- Ta2Nb7 in C2/m, at 2 GPa: PBEsol mean atomic volume 17.4 Å^3/atom
- Y2CrRu2 in Immm, #71: HSE12 (remark: doubtful: it relaxed to a cell whose proportions differ from the given one's by over 8%) mean atomic volume 19.2 Å^3/atom
- InAl5As3P3 in P3m1, -1.5% uniaxial strain along [11-20]: SevenNet-l3i5 (machine-learned potential) mean atomic volume 22.8 Å^3/atom
- SnZnSSe in P2/m, #10: r2SCAN mean atomic volume 21.6 Å^3/atom